{"formula": "FePt4Zn", "sg": "P4/mmm", "xc": "PET-OMat-S (machine-learned potential)", "remark": "without LO-TO splitting", "highest optical phonon frequency at Γ [cm⁻¹]": 241}
{"formula": "Sc₄P₃Bi", "sg": "No. 221", "xc": "MACE-MPA-0 (machine-learned potential)", "remark": "without LO-TO splitting", "highest optical phonon frequency at Γ [cm⁻¹]": 303}
{"formula": "RbCuSe", "sg": "No. 194", "xc": "PET-MAD-S 1.6 (machine-learned potential)", "remark": "without LO-TO splitting", "highest optical phonon frequency at Γ [cm⁻¹]": 182}
{"formula": "C₆H₁₆Cu₂N₂O₁₂", "sg": "No. 2", "case": "at 1.5 GPa", "xc": "rVV10", "remark": "without LO-TO splitting", "highest optical phonon frequency at Γ [cm⁻¹]": 3380}
{"formula": "Ca₂PdAu₃Cd₂", "sg": "No. 156", "xc": "PBEsol", "remark": "without LO-TO splitting", "highest optical phonon frequency at Γ [cm⁻¹]": 210}
{"formula": "CoPtPd₂", "sg": "No. 25", "xc": "EAM (force field)", "remark": "without LO-TO splitting", "highest optical phonon frequency at Γ [cm⁻¹]": 234}
{"formula": "Ru₃GaGe₂", "sg": "No. 191", "xc": "MACE-MPA-0 (machine-learned potential)", "remark": "without LO-TO splitting", "highest optical phonon frequency at Γ [cm⁻¹]": 258}
{"formula": "Pd₆AuCu₂Sn₃", "sg": "No. 47", "case": "-1.5% biaxial strain parallel to (010)", "xc": "SevenNet-0 (machine-learned potential)", "remark": "without LO-TO splitting", "highest optical phonon frequency at Γ [cm⁻¹]": 170}
{"formula": "FePdCu₂", "sg": "No. 119", "xc": "PBEsol", "remark": "without LO-TO splitting", "highest optical phonon frequency at Γ [cm⁻¹]": 254}
{"formula": "Ca₃NbN₃", "sg": "No. 63", "xc": "PET-OMat-S (machine-learned potential)", "remark": "without LO-TO splitting", "highest optical phonon frequency at Γ [cm⁻¹]": 747}
{"formula": "TaPt₃", "sg": "No. 221", "xc": "LDA", "remark": "without LO-TO splitting", "highest optical phonon frequency at Γ [cm⁻¹]": 167}
{"formula": "Zn₄Ag₄Bi₃Sb", "sg": "No. 107", "xc": "r2SCAN", "remark": "doubtful: it relaxed to a cell whose proportions differ from the given one's by over 8%; without LO-TO splitting", "highest optical phonon frequency at Γ [cm⁻¹]": 145}